Calculated properties

triclinic CrF5In2 (space group P-1); r2SCAN+U+rVV10; upper limit of the phonon spectrum 576 cm⁻¹; frequency of the uppermost LO branch as q → 0 575 cm⁻¹; mean vibrational frequency 228 cm⁻¹; Debye temperature from the mean lattice vibrational frequency 437 K; largest phonon DOS gap 8 cm⁻¹; vibrational zero-point energy 42.4 meV atom⁻¹
monoclinic F8LaSb (space group P21/m); r2SCAN; upper limit of the phonon spectrum 715 cm⁻¹; frequency of the uppermost LO branch as q → 0 715 cm⁻¹; mean vibrational frequency 280 cm⁻¹; Debye temperature from the mean lattice vibrational frequency 538 K; largest phonon DOS gap 111 cm⁻¹; vibrational zero-point energy 52.1 meV atom⁻¹
orthorhombic GaLiSe2; r2SCAN; upper limit of the phonon spectrum 368 cm⁻¹; frequency of the uppermost LO branch as q → 0 368 cm⁻¹; mean vibrational frequency 195 cm⁻¹; Debye temperature from the mean lattice vibrational frequency 375 K; largest phonon DOS gap 47 cm⁻¹; vibrational zero-point energy 36.3 meV atom⁻¹
orthorhombic O6Pt2RhZn (space group Cmmm); r2SCAN (remark: has imaginary modes; may be too low, without LO-TO splitting); upper limit of the phonon spectrum 746 cm⁻¹
tetragonal LiO2Tl (space group I41/amd); r2SCAN; upper limit of the phonon spectrum 553 cm⁻¹; frequency of the uppermost LO branch as q → 0 552 cm⁻¹; mean vibrational frequency 237 cm⁻¹; Debye temperature from the mean lattice vibrational frequency 454 K; largest phonon DOS gap 0 cm⁻¹; vibrational zero-point energy 44.0 meV atom⁻¹
tetragonal AgAlGeO4 (space group I-4); r2SCAN; upper limit of the phonon spectrum 924 cm⁻¹; frequency of the uppermost LO branch as q → 0 924 cm⁻¹; mean vibrational frequency 394 cm⁻¹; Debye temperature from the mean lattice vibrational frequency 756 K; largest phonon DOS gap 191 cm⁻¹; vibrational zero-point energy 73.3 meV atom⁻¹
double perovskite AlCa2O6Ta; r2SCAN; upper limit of the phonon spectrum 851 cm⁻¹; mean vibrational frequency 373 cm⁻¹; Debye temperature from the mean lattice vibrational frequency 715 K; largest phonon DOS gap 102 cm⁻¹; vibrational zero-point energy 69.3 meV atom⁻¹; specific heat capacity at constant volume cV (T = 298 K) 0.489 J/(g K)
rhombohedral F6LiRh (space group R-3); r2SCAN; upper limit of the phonon spectrum 709 cm⁻¹; frequency of the uppermost LO branch as q → 0 697 cm⁻¹; mean vibrational frequency 306 cm⁻¹; Debye temperature from the mean lattice vibrational frequency 587 K; largest phonon DOS gap 80 cm⁻¹; vibrational zero-point energy 56.9 meV atom⁻¹
monoclinic AsBiSr2Zn (space group P21/m); r2SCAN+rVV10; upper limit of the phonon spectrum 277 cm⁻¹; frequency of the uppermost LO branch as q → 0 277 cm⁻¹; mean vibrational frequency 111 cm⁻¹; Debye temperature from the mean lattice vibrational frequency 213 K; largest phonon DOS gap 77 cm⁻¹; vibrational zero-point energy 20.7 meV atom⁻¹
Tl2VBr2Cl4 (space group C2/m); r2SCAN+U+rVV10; upper limit of the phonon spectrum 371 cm⁻¹; frequency of the uppermost LO branch as q → 0 371 cm⁻¹; mean vibrational frequency 130 cm⁻¹; Debye temperature from the mean lattice vibrational frequency 249 K; largest phonon DOS gap 23 cm⁻¹; vibrational zero-point energy 24.2 meV atom⁻¹
rock-salt HoN; r2SCAN; upper limit of the phonon spectrum 583 cm⁻¹; frequency of the uppermost LO branch as q → 0 534 cm⁻¹; mean vibrational frequency 278 cm⁻¹; Debye temperature from the mean lattice vibrational frequency 533 K; largest phonon DOS gap 0 cm⁻¹; vibrational zero-point energy 51.6 meV atom⁻¹
Ba5OSe4 (space group I4); r2SCAN+rVV10; upper limit of the phonon spectrum 316 cm⁻¹; frequency of the uppermost LO branch as q → 0 301 cm⁻¹; mean vibrational frequency 107 cm⁻¹; Debye temperature from the mean lattice vibrational frequency 206 K; largest phonon DOS gap 42 cm⁻¹; vibrational zero-point energy 19.9 meV atom⁻¹
YNbN2 (space group P63/mmc); r2SCAN (remark: may be too low, without LO-TO splitting); upper limit of the phonon spectrum 672 cm⁻¹
monoclinic F8TiZn2 (space group C2/m); r2SCAN; upper limit of the phonon spectrum 704 cm⁻¹; frequency of the uppermost LO branch as q → 0 704 cm⁻¹; mean vibrational frequency 284 cm⁻¹; Debye temperature from the mean lattice vibrational frequency 545 K; largest phonon DOS gap 48 cm⁻¹; vibrational zero-point energy 52.8 meV atom⁻¹
orthorhombic CsF10In3 (space group Pmma); r2SCAN; upper limit of the phonon spectrum 595 cm⁻¹; frequency of the uppermost LO branch as q → 0 591 cm⁻¹
orthorhombic O3PbRb2 (space group Cmc21); r2SCAN; upper limit of the phonon spectrum 615 cm⁻¹; frequency of the uppermost LO branch as q → 0 615 cm⁻¹; mean vibrational frequency 212 cm⁻¹; Debye temperature from the mean lattice vibrational frequency 407 K; largest phonon DOS gap 58 cm⁻¹; vibrational zero-point energy 39.5 meV atom⁻¹
monoclinic AuO5Se2 (space group C2/c); r2SCAN+rVV10; upper limit of the phonon spectrum 822 cm⁻¹; frequency of the uppermost LO branch as q → 0 822 cm⁻¹; mean vibrational frequency 334 cm⁻¹; Debye temperature from the mean lattice vibrational frequency 642 K; largest phonon DOS gap 85 cm⁻¹; vibrational zero-point energy 62.2 meV atom⁻¹
tetragonal BaCuO5Pr2 (space group P4/mbm); r2SCAN; upper limit of the phonon spectrum 643 cm⁻¹; mean vibrational frequency 265 cm⁻¹; Debye temperature from the mean lattice vibrational frequency 508 K; largest phonon DOS gap 0 cm⁻¹; vibrational zero-point energy 49.3 meV atom⁻¹; specific heat capacity at constant volume cV (T = 298 K) 0.340 J/(g K)
rhombohedral KLi6O6Ta (space group R-3m); r2SCAN; upper limit of the phonon spectrum 783 cm⁻¹; frequency of the uppermost LO branch as q → 0 744 cm⁻¹; mean vibrational frequency 405 cm⁻¹; Debye temperature from the mean lattice vibrational frequency 778 K; largest phonon DOS gap 9 cm⁻¹; vibrational zero-point energy 75.4 meV atom⁻¹
rhombohedral O6SbSr2Y (space group R-3); r2SCAN; upper limit of the phonon spectrum 757 cm⁻¹; mean vibrational frequency 309 cm⁻¹; Debye temperature from the mean lattice vibrational frequency 592 K; largest phonon DOS gap 89 cm⁻¹; vibrational zero-point energy 57.4 meV atom⁻¹; specific heat capacity at constant volume cV (T = 298 K) 0.418 J/(g K)
cubic Cr3NRh (space group Pm-3m); r2SCAN; upper limit of the phonon spectrum 695 cm⁻¹; mean vibrational frequency 278 cm⁻¹; Debye temperature from the mean lattice vibrational frequency 533 K; largest phonon DOS gap 167 cm⁻¹; vibrational zero-point energy 51.7 meV atom⁻¹; specific heat capacity at constant volume cV (T = 298 K) 0.382 J/(g K)
orthorhombic CaMnOS (space group Cmc21); r2SCAN; upper limit of the phonon spectrum 594 cm⁻¹; frequency of the uppermost LO branch as q → 0 594 cm⁻¹; mean vibrational frequency 249 cm⁻¹; Debye temperature from the mean lattice vibrational frequency 477 K; largest phonon DOS gap 59 cm⁻¹; vibrational zero-point energy 46.2 meV atom⁻¹
monoclinic GeO8P2Zn (space group C2/m); r2SCAN; upper limit of the phonon spectrum 1248 cm⁻¹; frequency of the uppermost LO branch as q → 0 1248 cm⁻¹; mean vibrational frequency 507 cm⁻¹; Debye temperature from the mean lattice vibrational frequency 974 K; largest phonon DOS gap 177 cm⁻¹; vibrational zero-point energy 94.4 meV atom⁻¹
rhombohedral I3Sc (space group R-3); r2SCAN+rVV10; upper limit of the phonon spectrum 274 cm⁻¹; frequency of the uppermost LO branch as q → 0 274 cm⁻¹; mean vibrational frequency 108 cm⁻¹; Debye temperature from the mean lattice vibrational frequency 208 K; largest phonon DOS gap 38 cm⁻¹; vibrational zero-point energy 20.2 meV atom⁻¹
tetragonal S5SnSr4 (space group I4); r2SCAN+rVV10; upper limit of the phonon spectrum 290 cm⁻¹; frequency of the uppermost LO branch as q → 0 290 cm⁻¹; mean vibrational frequency 155 cm⁻¹; Debye temperature from the mean lattice vibrational frequency 297 K; largest phonon DOS gap 0 cm⁻¹; vibrational zero-point energy 28.7 meV atom⁻¹
rhombohedral AlGeS (space group R-3m); r2SCAN+rVV10; upper limit of the phonon spectrum 439 cm⁻¹; mean vibrational frequency 244 cm⁻¹; Debye temperature from the mean lattice vibrational frequency 468 K; largest phonon DOS gap 6 cm⁻¹; vibrational zero-point energy 45.4 meV atom⁻¹; specific heat capacity at constant volume cV (T = 298 K) 0.497 J/(g K)
tetragonal CdCu4S8Sn2Zn (space group P-42m); r2SCAN; upper limit of the phonon spectrum 356 cm⁻¹; mean vibrational frequency 191 cm⁻¹; Debye temperature from the mean lattice vibrational frequency 367 K; largest phonon DOS gap 69 cm⁻¹; vibrational zero-point energy 35.6 meV atom⁻¹; specific heat capacity at constant volume cV (T = 298 K) 0.395 J/(g K)
orthorhombic NaOH·H2O (space group Pbca); r2SCAN+rVV10; upper limit of the phonon spectrum 3700 cm⁻¹; mean vibrational frequency 977 cm⁻¹; Debye temperature from the mean lattice vibrational frequency 1874 K; largest phonon DOS gap 1198 cm⁻¹; vibrational zero-point energy 181.6 meV atom⁻¹; specific heat capacity at constant volume cV (T = 298 K) 1.37 J/(g K)
parakeldyshite (Na2O7Si2Zr) (space group P-1); r2SCAN; upper limit of the phonon spectrum 1138 cm⁻¹; frequency of the uppermost LO branch as q → 0 1138 cm⁻¹; mean vibrational frequency 427 cm⁻¹; Debye temperature from the mean lattice vibrational frequency 820 K; largest phonon DOS gap 133 cm⁻¹; vibrational zero-point energy 79.5 meV atom⁻¹
orthorhombic GeMgN2; r2SCAN; upper limit of the phonon spectrum 834 cm⁻¹; frequency of the uppermost LO branch as q → 0 834 cm⁻¹; mean vibrational frequency 445 cm⁻¹; Debye temperature from the mean lattice vibrational frequency 854 K; largest phonon DOS gap 39 cm⁻¹; vibrational zero-point energy 82.8 meV atom⁻¹
GeOSe (space group P21/c); r2SCAN+rVV10; upper limit of the phonon spectrum 926 cm⁻¹; frequency of the uppermost LO branch as q → 0 925 cm⁻¹; mean vibrational frequency 281 cm⁻¹; Debye temperature from the mean lattice vibrational frequency 539 K; largest phonon DOS gap 248 cm⁻¹; vibrational zero-point energy 52.3 meV atom⁻¹
Sr3Nb2O7 (space group I4/mmm); r2SCAN (remark: has imaginary modes; may be too low, without LO-TO splitting); upper limit of the phonon spectrum 749 cm⁻¹